Calculated properties

r²SCAN predicts that an O atom (bonded to 2 Ga and 1 Zn at 1.83 to 1.95 Å) (the 2nd highest in coupling of 4 such) in amorphous Ga-Zn oxide (Ga:Zn = 2:1) (defect-free, quenched sample 6) (remark: such values missed their lab check; a learned potential made the glass) has a ¹⁷O NMR quadrupolar coupling parameter C_Q of 5.43 MHz and a η (EFG) of 0.46. HSE06 gives a C vacancy near the interface of SiO2 on 4H-SiC(1-100) (0.2 Å into the 4H-SiC from interface 1, at a site bonded to 1 O + 3 Si, Fermi level at the VBM of 4H-SiC, against graphite) (remark: one site in one model; the defect moves or rebonds away from this site; its rebonding leaves an atom further out short of a bond; not converged with the cell's size; not checked against measurements) a formation energy, charge state -2 of 5.55 eV. rev-vdW-DF2 predicts that the SiH3–Cl bond-breaking step SiH3Cl* → SiH3* + Cl* on Si-terminated NbSi2(10-12) with 3.9 N(CH3)2 nm⁻² preadsorbed (periodic surface cell of 1.53 square nanometres) (remark: this method missed its lab check on clean surfaces' barriers; the layer rearranges into a higher form than its reference, and a lower one may exist; only an estimate, as no saddle converged; it binds differently on the clean surface) has a ΔEa,app (covered − clean), with gas-phase reference states of 0.66 eV. r2SCAN ΔSCF on r2SCAN+rVV10 geometries predicts that an F atom (bonded to S; F-S 1.57 Å; one of 2 alike) of intact adsorbed SF4 on Cu(111) (clean surface) (adsorbed at a surface density of 1.14 × 10¹⁴ per cm²) (remark: not checked against measurements) has a ΔEB(F 1s) + Φ(adsorbate-free surface), relative to gaseous SF4 F bonded to S at 1.56 Å of -3.71 eV, an initial-state part of the F 1s shift (relative to F bonded to S in gaseous SF4, F-S 1.56 Å, after adding the adsorbate-free surface's work function) of -0.17 eV and a final-state (screening) part of the F 1s shift (relative to F bonded to S in gaseous SF4, F-S 1.56 Å, after adding the adsorbate-free surface's work function) of -3.54 eV. LDA gives In2S3 bilayer (α-In2Se3 type) with the upper layer fourfold side up on the lower layer fourfold side down, sliding from AbBcA BaCcB to AbBcA CbAaC (biaxially strained by -2%, stacking written from the bottom layer up, anion sites capitalized) (remark: not checked against measurements; a layer's own planes slip at some shifts, so it may keep its form only by symmetry) a shear DW energy (FK model) of 0.710 eV/nm, a tensile domain wall energy (Frenkel-Kontorova model) of 1.336 eV/nm and a tensile domain wall width (Frenkel-Kontorova model) of 6.56 nm. optB86b-vdW on r2SCAN geometries predicts that a vanadium interstitial defect in Ti5Si3 (pentatitanium trisilicide) in P63/mcm (remark: not checked against measurements) has a V defect formation energy (reference: elemental bulk V) of 2.25 eV. HSE06 gives substitutional Re on the Si site in α-quartz silica in P3221 (+2 charge state, S = 1/2, symmetry close to C2) a combined contribution of all oxygen atoms to the net spin magnetisation of 0.33 electrons, a combined contribution of all rhenium atoms to the net spin magnetisation of 0.66 electrons and a combined contribution of all silicon atoms to the net spin magnetisation of 0.01 electrons. PBEsol on rescaled r2SCAN geometries gives an extra Cl atom in amorphous Ta50C25N25 (in one cell, at the highest saddle of the easiest endless path, with nearby atoms Ta 2.44, Ta 2.48, C 2.49, Ta 2.51, Ta 2.62, N 2.70, C 2.76, N 2.77, C 2.79, Ta 2.83, Ta 3.00 Å away, without zero-point energy) (remark: not checked against measurements; a site's energy may be too low, if the glass itself settled; a most stable site has a host atom moved to another place, and a lower one may have been missed; for H in metallic glasses such barriers are mostly above the measured ones; a learned potential made the glass) a diffusion barrier of 5.45 eV. a mean-field microkinetic model on r2SCAN+rVV10//rev-vdW-DF2 (worse than guessing on published processes) predicts that RuAl film growth from RuCl4–AlH3(N(CH3)3) thermal ALD cycles on RuAl(110) terminated by both aluminum and ruthenium (doses: 10 Pa for 2 s then 100 Pa for 10 s, with 5 s purges) (remark: this model missed its lab check; growth from the precursor alone may be false; some by-products' volatility is assumed; the precursor may be bound too weakly, as this method favours another spin; the slab's lower magnetic state isn't used; unlimited, CVD-like growth from an endless supply of gas, off the film's composition, with solid C favoured; the co-reactant alone keeps depositing its own metal; the outcome rests on a by-product's vapour pressure, which is very unsure; the cycles swing, perhaps falsely, and their mean is taken) has a net Al growth per cycle at 300 °C of 930 atoms/nm² and a net Ru growth per cycle at 300 °C of 0.45 atoms/nm². DD-r2SCAN gives the complex formed by substitutional Hf on the Si site and a missing N atom in β-silicon nitride (nitrogen site having 3 silicon neighbours, mean distance 1.74 Å, excess of spin-up over spin-down worth 0 μB at charge -1 and 1 μB at charge -2, charge -1 relaxed to a metastable form) (remark: such values missed their lab check) a relaxation energy in charge state -1, from the equilibrium geometry of charge state -2 of 0.69 eV, a Huang–Rhys factor in charge state -1, starting from the geometry of charge state -2 of 13, an energy of the effective phonon mode at charge -1, 1D configuration coordinate for the -1/-2 transition of 42 meV, a relaxation energy in charge state -2, from the equilibrium geometry of charge state -1 of 0.67 eV, a Huang–Rhys factor in charge state -2, starting from the geometry of charge state -1 of 13 and an energy of the effective phonon mode at charge -2, 1D configuration coordinate for the -1/-2 transition of 41 meV. LC-ωPBE-D3(BJ)/SMD//B3LYP-D4 with no outer waters and a literature proton hydration energy predicts that the acid ionization [Ce(C10H13N2O8)(H2O)2](aq) ⇌ H⁺(aq) + [Ce(C10H12N2O8)(H2O)2]⁻(aq) (ligand, in any protonation state: ethylenediaminetetraacetate) (remark: the same calculation in ωB97M-V/SMD missed its lab check; the method's mean absolute error on like measurements is 4.1 log units) has a pK_a at 25 °C of 2.9. r²SCAN predicts that the L10 TiAl(101) / 7.2 F atoms per nm² / L10 TiAl(101) junction (listed from the bottom up, close-packed rows parallel, the two leads aligned) (remark: an idealized interface; a lower electronic state may exist) has a minimum F-Al distance of 1.93 Å and a minimum F-Ti distance of 1.94 Å. r2SCAN+rVV10 predicts that an MFM capacitor at 0 V (ferroelectric: Pca21 Hf0.5Zr0.5O2 (111), both electrodes: Ir (111)) (6 cation planes thick, ordered alloy, fcc Ir strained to fit the film, abrupt single-domain model, polarization counted from cubic fluorite, with 1/2 O removed and 1/2 F added for each outermost cation at its top interface, polarized away from the top interface) (remark: not checked against measurements) has a zero-field Pz of the mid-film structure (cubic fluorite reference) of 35.9 μC/cm², an electric displacement at the centre of the film of 37.2 μC/cm², an out-of-plane strain at the film centre with respect to bulk constrained to the same in-plane lattice of -0.1 % and a mean bulk cation–anion polar displacement along the out-of-plane direction of 0.17 Å. HSE06-D3(BJ)//r2SCAN+rVV10 gives the etch step (*Ge)(*Si)(*SiF)GeF + F2(g) → (*Ge)(*SiF)GeF2 + *SiF (F2 breaking the Ge-Si back bond) on Si0.5Ge0.5(100)(2×1) with two F per dimer (one on each atom) (Ge bound before reaction to one F (1.75 Å), two Si (2.40 and 2.47 Å) and another Ge (2.44 Å), of which the 2.40 Å bond breaks, 1.22 nm² in-plane cell) (remark: not checked against measurements; one random arrangement of the alloy) a product energy minus the sum of the isolated reactant energies of -6.12 eV. r²SCAN predicts that TiAl3 (titanium trialuminide) in I4/mmm (D0₂₂, uniaxial tension along [001], other stresses relaxed) has a transverse strain ε_[100] under an applied tensile strain of 15% of -1.3 %, a transverse strain ε_[100] under an applied tensile strain of 17.5% of -1.3 % and a transverse strain ε_[100] under an applied tensile strain of 20% of -1.4 %. PBEsol on r2SCAN+rVV10 geometries predicts that an unsupported 8-cation-layer Hf0.5Zr0.5O2 (100) slab cleaved from the tetragonal P42/nmc phase (1 HF adsorbed on each side of the slab per 37 Å² cell, Hf and Zr on alternating planes, indexed to a 3.6 × 3.6 × 5.2 Å bulk cell) (remark: not checked against measurements; it may have no barrier to the lower form; sensitive to the arrangement of H; only metastable) has an absolute value of the vacuum-level discontinuity across the film of 0.00 eV. r²SCAN predicts that antipolar orthorhombic (Pbca) HfO2 doped with 6.25 cat.% Er, charge-compensated by oxygen vacancies on 1.56% of the O sites (coherent with the (111) plane of the polar phase at 0% biaxial strain, in its own most stable orientation, one SQS supercell (Hf30Er2O63)) (remark: not checked against measurements) has an energy relative to the polar orthorhombic Pca2_1 film of -12.7 meV per formula unit. r2SCAN+rVV10 gives the reaction Si-O + HCl → Si-Cl + H-O of one molecule with one Si-O bond in a-SiOₓ (x = 1.5, Si44O66 model) (one selected typical bond of 1.63 Å, first shell of 3 O and 1 Si around the attacked Si and 2 Si around the departing O, whose bond angle is 146°) (remark: the glass is a bond-switching model; rough, as the saddle's unstable mode wasn't resolved; the attacked bond doesn't fully break) a zero-point energy correction to the transition-state energy relative to the free gas and the empty glass of 0.12 eV. rev-vdW-DF2 gives an ordered monolayer of the phosphonic acid C6H6F9O3P (R-PO(OH)2 → RPO3H* + ½ H2, R = 1H,1H,2H,2H-perfluorohexyl) on unmodified ruthenium (0001) (grafting density 3.17 molecules/nm², 2 per simulation cell) (remark: this kind of calculation missed its lab check) a z_max(molecules) − z_max(uncoated surface), excluding H atoms of 9.7 Å. HISS gives an O vacancy near the interface of orthorhombic Hf0.5Zr0.5O2(100) on amorphous SiO2 (0.3 Å into the orthorhombic Hf0.5Zr0.5O2 from interface 2) (remark: one site in one model; the same calculation in HSE06 missed its lab check) a Fermi energy, from the orthorhombic Hf0.5Zr0.5O2 VBM, at which charge states 0 and -1 are equally stable of 5.80 eV and a Fermi energy, from the orthorhombic Hf0.5Zr0.5O2 VBM, at which charge states -1 and -2 are equally stable of 6.24 eV. r²SCAN predicts that Sn-substituted GaSb (F-43m, Ga-site dopant fraction 6.25%, dopant concentration 1.1×10²¹ cm⁻³) (periodically repeated neutral impurity, at the pure host's r2SCAN+rVV10 lattice constants, SOC not included) (remark: the same calculation in HSE06 missed its lab check) has an absorption-edge blueshift of the pristine host in the rigid-band approximation (RBA) at equivalent electron doping of 0.712 eV, an optical effective mass for the same electron doping modeled by a rigid Fermi-level shift in the undoped host of 0.204 m0 and an unscreened ħω_p (undoped host, rigid bands, same electron concentration) of 2.72 eV. TASK on r2SCAN geometries gives heavily Cd-doped 4H-SiC (P6_3mc) with 6.25% substitution on the C sublattice (3.0×10²¹ cm⁻³) (ordered array of neutral impurities on hexagonal (h) sites, 4 nearest-neighbor Si, pure host's r2SCAN lattice, local symmetry 3m, spin-orbit coupling neglected) (remark: not checked against measurements; the structure may be peculiar to so small a cell; another form is close in energy, and other methods may prefer it) a valence band edge shift due to doping (lowest split component) of -0.266 eV, a VBM spectral weight (lowest split component) of 71 %, a doping shift ΔEv of the second-lowest-energy component of the split VB edge of 4.449 eV and a spectral weight of the second-lowest sublevel of the split valence band edge of 9 %. r²SCAN gives Rh solute in Ti (titanium) in P63/mmc (remark: this method missed its lab check on differences between solutes; this route is in doubt) an activation energy for vacancy-mediated diffusion at equilibrium, referenced to the most stable site of 2.83 eV. G0W0@ωB97X-D3(BJ)//ωB97X-D3(BJ) gives gaseous Cu(acac)(PMe3) (name: (acetylacetonato)(trimethylphosphine)copper) (remark: not checked against measurements) a negative of the energy of occupied level 31 relative to vacuum, counted from the highest, degenerate levels grouped of 30.4 eV. r²SCAN gives the complex formed by substitutional O on the C site and a missing Si atom in 3C-silicon carbide (most stable configuration of each charge state) (remark: the spin is unsure; not checked against measurements) a relaxation volume ΔV_rel of the 0 charge state of -1.1 Å³, a dE_f/dε for biaxial strain in the (001) plane, tension positive, q = 0 of 21 meV/%, a strain sensitivity of the defect formation energy under [110] uniaxial tensile stress, signed minimum over orientations (q = 0) of -20 meV/% and a rate of change of the formation energy with uniaxial-stress tensile strain along [110], q = 0, highest value over orientations of 42 meV/%. HSE06 on r2SCAN geometries gives an O atom (neighbours Zn at 1.95 Å (which has 4 O), Zn at 1.97 Å (4 O), Zn at 2.14 Å (4 O), In at 2.19 Å (5 O); 2.58 Å from the defect) at interstitial H (charge -1; as H on metal; nearest metals Zn at 1.7 Å, Zn at 1.8 Å, Zn at 2.4 Å, Zn at 3.0 Å and Zn at 3.3 Å) in non-crystalline In-Zn oxide of metal composition In:Zn = 1:3 (remark: such values missed their lab check; a learned potential made the glass; it may ionize in a larger cell; usually not the lowest form at this charge) a ¹⁷O NMR quadrupolar coupling parameter C_Q of 2.57 MHz and a η (EFG) of 0.32. optB88-vdW//rev-vdW-DF2 gives the reaction Rh(CH2CHCHCH2)(Cp)* → Rh(CH2CHCHCH2)* + (Cp)* on Rh(100) (remark: the same calculation in rev-vdW-DF2 missed its lab check; an adsorbate's ring lies on the surface, and has nearly left its metal; it probably has a faster way to split) a forward activation barrier from the adsorbed reactant of 0.59 eV. HSE06 predicts that an As vacancy with added F near the interface of pseudomorphic In0.5Ga0.5As on InP(001) (0.8 Å into the In0.5Ga0.5As from interface 1) (remark: one site in one model; its depth differs with its charge; not checked against measurements) has an energy required to remove the F atom to a free neutral atom at fixed defect charge 0 of 5.17 eV, an energy released on binding a free F atom with the Fermi level in the middle of the In0.5Ga0.5As band gap of 4.74 eV and a binding energy relative to an isolated F atom with the Fermi level at the conduction band minimum of In0.5Ga0.5As (positive = bound) of 5.00 eV. LDA predicts that Hf0.75Zr0.25O2:Si (Pca2₁, Si on 3.12% of cation sites) (stress-free, one SQS (Hf23Zr8SiO64), homogeneous switching, polar layers become spacers and spacers become polar) (remark: not checked against measurements; another path to the same state is lower) has a polarisation switching barrier of 107.5 meV per formula unit. HSE06 on r2SCAN+rVV10 geometries gives polar orthorhombic (Pca21) Hf0.5Zr0.5O2 with Sc on 6.25% of the cation sites and H on 3.12% of the anion sites (stress-free, one SQS (Hf15Zr15Sc2O62H2), homogeneous switching, polar layers become spacers and spacers become polar) (remark: not checked against measurements; may be too low, as this method's own top may lie elsewhere; another path to the same state is lower) a polarisation switching barrier of 59.7 meV per formula unit. GGA-PBEsol predicts that charge-compensated Sc-doped tetragonal Hf0.5Zr0.5O2 (P42/nmc) with Sc on 12.5% of cation sites and vacancies on 3.12% of O sites (coherent with the (111) plane of the polar phase at -2% biaxial strain, in its own most stable orientation, one SQS supercell (Hf14Zr14Sc4O62)) (remark: the same calculation in r2SCAN+rVV10 missed its lab check; the polar phase is strongly distorted) has an energy relative to the polar orthorhombic Pca2_1 film of -6.1 meV per formula unit. binary-encounter-Bethe (BEB) theory on G0W0 levels//ωB97X-D3(BJ) gives gaseous HfH3(SH) (name: trihydrido(sulfanyl)hafnium) (remark: not checked against measurements) a total electron impact ionisation cross-section at 12 eV of 0.561 Å², a total electron impact ionisation cross-section at 15 eV of 2.48 Å², a total electron impact ionisation cross-section at 20 eV of 5.31 Å², a total electron impact ionisation cross-section at 30 eV of 8.48 Å², a total electron impact ionisation cross-section at 50 eV of 10.3 Å² and a total electron impact ionisation cross-section at 70 eV of 10.4 Å².